At the DFT-PBEsol level, RuRh2Pd [P4/mmm] shows a ρ × λ (directional average) of 4.902 10⁻¹⁶ Ω m², a ρλ figure of merit for basal-plane transport of 4.226 10⁻¹⁶ Ω m², a product of resistivity and electron mean free path along the c direction of 7.206 10⁻¹⁶ Ω m², a ν_H of 0.271, a longitudinal sound speed in the polycrystalline material of 6.168 km/s and a polycrystalline transverse sound velocity of 3.459 km/s.